DFT results

MACE-MPA-0 (machine-learned potential) predicts that VNF [Cmmm, #65] (remark: not the ground state) has a volume of 11.2 Å³ per atom.

r²SCAN+rVV10 predicts that elemental lead [Fd-3m, #227] (at p = 1.5 GPa) has a bulk modulus of 39 GPa. In experiments on Pb (Fm-3m) at ambient pressure, the bulk modulus is 41 GPa (approximate).

DFT-LDA predicts that elemental selenium [Pm-3m, #221] has an energy relative to the C2/m structure of -3.08 meV/atom.

PET-OMAD-S+D3(BJ) (machine-learned potential) gives ordered In0.5Al0.5P0.5As0.5 [R3m, #160] (remark: without LO-TO splitting) a highest zone-center phonon frequency of 395 cm⁻¹.

PBE+U predicts that WCoCd2O6 [P2_1/c, #14] has a formation energy of -1.71 eV per atom.

MACE-MPA-0 (machine-learned potential) gives MoZrP [P-62m, #189] a formation energy of -1.00 eV per atom.

LAK predicts that D019 SnFe3 [P6_3/mmc, #194] (ferromagnetic (0001) sheets with alternating magnetization) has a density of states within about 0.2 eV of the Fermi level of 0.717 states/eV per atom and a largest spin moment on one atom of 2.821 μB. In experiments on SnFe3 (D0_19, P63/mmc), the ordered moment is 2.27 μB (for Fe, 77 K).

r2SCAN meta-GGA gives SrInSi2 [P4/mmm] (at 0.5 GPa) a lattice constant a of 4.613 Å, a lattice constant c of 4.253 Å, a density of 4.744 g/cm³, a mean distance to the nearest neighbour of 3.137 Å and a mean distance from the In site to its 12 nearest neighbours of 3.179 Å.